The reaction benzaldehyde → C7H5O* + H* (by C-H scission) on clean ruthenium (0001) surface (1.01 nm² cell, gas at 10 Pa) was studied in transition-state theory on optB88-vdW//r2SCAN+rVV10 (remark: r2SCAN+rVV10 missed its lab check on sticking probabilities; assumes that the H is carried off), where its log₁₀ of the net reaction rate per surface site (s⁻¹) at 150 °C, side reactions ignored equals 4.4, its log₁₀ of the net reaction rate per surface site (s⁻¹) at 250 °C, side reactions ignored equals 4.3, its log₁₀ of the net reaction rate per surface site (s⁻¹) at 350 °C, side reactions ignored equals 4.3 and its log₁₀ of the net reaction rate per surface site (s⁻¹) at 450 °C, side reactions ignored equals 4.3.

Within transition-state theory on rev-vdW-DF2//r2SCAN+rVV10, the reaction O-H* + Hf(NMe2)4 → O-Hf(NMe2)3* + HNMe2 (Hf(NMe2)4 = tetrakis(dimethylamido)hafnium) at a full inhibitor layer of butylphosphonic acid (bound by BuPO3H2 + OH* → PC4H10O3* + H2O; 3.3 per nm²), less one molecule per cell, on amorphous HfO2 with 6.7 OH per nm² (1.19 nm² cell, gas at 10 Pa) (remark: not checked against measurements; one patch of a glass that a learned potential made; other bonds change too; with estimated vibrations) is found to have a log₁₀ of the net reaction rate per surface site (s⁻¹) at 150 °C, side reactions ignored of 1.3, a log₁₀ of the net reaction rate per surface site (s⁻¹) at 250 °C, side reactions ignored of -0.2 and a log₁₀ of the net reaction rate per surface site (s⁻¹) at 350 °C, side reactions ignored of -1.3.

the surface reaction CCCCC_ads → CCC_ads + C2_ads over Mo(110) was studied in optB88-vdW//rev-vdW-DF2 (remark: the same calculation in rev-vdW-DF2 missed its lab check), where its activation energy from the adsorbed reactant equals 0.55 eV.

the gas-phase dissociation HfCp2F⁺ → HfCp2 + F⁺ was studied in ωB97M-V//ωB97X-D3(BJ) (remark: not checked against measurements; a ground state's spin is unsure), where its fragmentation energy at 0 K equals 18.53 eV.

Within r2SCAN ΔSCF on HSE06 geometries, a C atom (bonded to 1 F at 1.43 Å and 3 Si at 1.89 Å; bonded to the added F; 0.8 Å into the 4H-SiC from the interface at the C face (000-1) of 4H-SiC) at a C dangling bond (backed by three Si) with added F (charge 0; at the interface at the C face (000-1) of 4H-SiC) in a stack of model 3 of a 4H-SiC slab with SiO2-covered polar surfaces (remark: atoms' shifts narrowly missed their lab check; one small model of the interface) is found to have an EB(C 1s) − ⟨EB⟩(C 1s inside defect-free 4H-SiC) of 2.07 eV.

substitutional F at the Ni site 4.3 Å below the Al-terminated NiAl(100) surface (F relaxes off the site) was studied in rev-vdW-DF2 (remark: this method missed its lab check on pure metals; the clean slab may be magnetic), where its formation energy of substitutional F on the Ni site, with μ_F from gas-phase HF − ½ H2 and μ_Ni from ferromagnetic bulk Ni equals 1.43 eV.

Within r2SCAN with semicore states, an O atom (bonded to 1 In, 1 Ga and 1 Zn at 1.89 to 2.10 Å) in amorphous InGaZnO4 of low density (5.53 g/cm³) (defect-free, quenched sample 2) (remark: such values missed their lab check; a learned potential made the glass; the sign means little, as η is near 1) is found to have a ¹⁷O quadrupolar coupling constant C_Q of 3.76 MHz.

Within HSE06 on r2SCAN+rVV10 geometries, the ferroelectric orthorhombic phase of ZrO2 with 12.5% Ge on cation sites, the dopants in a cluster of adjacent sites (stress-free, Zr28Ge4O64 cell, uniform polarization reversal with oxygen crossing the cation planes, through Pbcm) is found to have a theoretical band gap (at the transition state) of 5.03 eV.

Zr2SbP in P63/mmc was studied in DFT (r2SCAN), where its cell length a equals 3.845 angstrom and its length of lattice vector c equals 13.316 angstrom.

Within rev-vdW-DF2, CNH adsorbed on Sc/Si-terminated ScSi(010) (axes c < a < b) is found to have a net QTAIM charge on the adsorbate of -2.03 e, a ΔΦ upon adsorption (1 adsorbate per 1.16 nm²) of 0.07 eV and a highest harmonic wavenumber of the adsorbate of 3335 1/cm.

a pair of neutral N and Fe atoms in vacuum (lowest electronic state found, the interaction energy over the bare nuclei's repulsion) was studied in scalar-relativistic r2SCAN (remark: not checked against measurements), where its screening function at an interatomic distance of 0.125 Å equals 0.427, its screening function at an interatomic distance of 0.15 Å equals 0.372, its screening function at an interatomic distance of 0.2 Å equals 0.283, its screening function at an interatomic distance of 0.25 Å equals 0.218, its screening function at an interatomic distance of 0.3 Å equals 0.172 and its screening function at an interatomic distance of 0.35 Å equals 0.139.

An interstitial carbon atom (C_i) in wurtzite AlN (charge +4) was studied in DFT (r2SCAN) (remark: such values missed their lab check), where its N 1s core-electron binding energy shift ΔCEBE referenced to defect-free bulk (initial-state model, mean of 3 atoms at a distance of 1.4 Å from the defect centre) equals 4.26 eV, its N 1s core-electron binding energy shift ΔCEBE referenced to defect-free bulk (initial-state model, mean of 3 atoms at a distance of 3.0 Å from the defect centre) equals 1.68 eV and its N 1s core-electron binding energy shift ΔCEBE referenced to defect-free bulk (initial-state model, mean of 3 atoms at a distance of 3.2 Å from the defect centre) equals 1.96 eV.

Within PW6B95-D3(BJ)//ωB97X-D3(BJ), the gas-phase reaction WF6 + Si(NH2)4 → W(NHSi(NH2)3)F5 + HF (second reactant: a molecular model of an amino group; surface modeled: silicon nitride) (remark: not checked against measurements) is found to have a H(products) − H(reactants) at 298 K of 24.9 kJ mol⁻¹.

Within r2SCAN+rVV10, the etch step (*Si)2(*SiH)Si(OH) + H2O(g) → (*Si)2Si(OH)2 + *SiH2 (H2O breaking the Si-Si dimer bond) on Si(100)-(2×1), with one H on each dimer atom (1.18 nm² cell) (remark: this method missed its lab check on barriers) is found to have an energy barrier from the adsorbed state of 1.34 eV, an ETS relative to the separated reactants of 0.89 eV and a reverse activation energy of 2.01 eV.

Within r2SCAN+rVV10, the reaction O-H* + Ru(EtCp)2 → O-Ru(EtCp)* + EtCpH (Ru(EtCp)2 = bis(ethylcyclopentadienyl)ruthenium) at a full inhibitor layer of hexamethyldisilazane (bound by SiMe3(NHSiMe3) + H* → SiC3H9* + SiC3H11N; 2.8 per nm²), less one molecule per cell, on a-SiO2 with an OH site density of 4.1 sites/nm² (1.45 nm² cell) (remark: one patch of a glass that a learned potential made; the slab has a lower form) is found to have a reacting H···C separation at the transition state of 1.37 angstrom, a reacting Ru···O separation at the transition state of 2.21 angstrom, a reacting O···H separation at the transition state of 1.25 angstrom, a shortest of the 5 reacting Ru–C distances at the transition state of 2.16 angstrom and a rTS(Ru–C), longest of 5 reacting contacts of 2.92 angstrom.

Within DFT (r2SCAN), an extra F atom in amorphous Ta36Si14N50 (in one cell, at the most stable site, with nearby atoms Ta 2.05, Ta 2.19, N 2.42 Å away) (remark: a learned potential made the glass) is found to have a lowest of the three normal-mode frequencies of fluorine in a rigid host of 280 1/cm, a frozen-host F vibrational frequency ν2 (second of three in ascending order) of 357 1/cm and a F vibrational frequency (frozen host, highest of three modes) of 480 1/cm.